Calculated properties

* Sr$_3$CaAl$_2$Ir$_2$SbAsO$_6$ (space group Pc): r2SCAN meta-GGA mass density 6.94 g/cm³, ΔE vs. competing phases 82 meV atom⁻¹, cohesive energy of the solid 5.57 eV per atom, N(E$_F$) 0.17 per eV per atom
* Na$_2$PtTe$_2$ (space group Immm): HSE06+D3 calculated VBM–CBM gap 1.36 eV